Compound & Symmetry & Case & Functional & Remark & net spin moment [Bohr magnetons per atom] \\
\hline
KV$_{3}$O$_{8}$ & P2$_{1}$/m, monoclinic & - & PBE+U & - & 0.00 \\
CoPt2Ni3 & Cm & +0.8% biaxial strain in the (100) plane & PBEsol & - & 0.75 \\
RbFe2Bi2 & I4/mmm & spins alternating (001) planes & PBEsol & - & 0.00 \\
BaCd2V2O8 & R-3 & - & r2SCAN & - & 0.00 \\
FeCoPt & P3m1 & on the lattice of FeCoNi & PBE & - & 1.14 \\
MnZn3 & P4/mmm & +1.6% biaxial strain in the (001) plane & PBEsol & - & 0.00 \\
MnAu$_{2}$F$_{8}$ & P2$_{1}$/c, monoclinic & - & r2SCAN & - & 0.00 \\
CsCrP$_{2}$Se$_{7}$ & C2, monoclinic & [100] axis strained uniaxially by +1% & PBE0 & - & 0.27 \\
CoBi$_{2}$O$_{4}$ & P4$_{2}$/mbc, tetragonal & - & r2SCAN & - & 0.00 \\
FeCoNi2 & I-4m2 & - & AM05 & - & 1.39 \\
CdCo$_{3}$O$_{4}$ & Pm$\bar{3}$m, cubic & - & revPBE & not the ground state & 1.12 \\
LaY$_{2}$TiO$_{6}$ & P3m1, trigonal & - & r2SCAN & - & 0.10 \\